Calculated properties

With BEEF-vdW, we obtain for CaNi3Al2 in P6/mmm a near-Fermi-level density of states (DOS, window half-width ≈ 0.4 eV) of 0.440 states/eV per atom.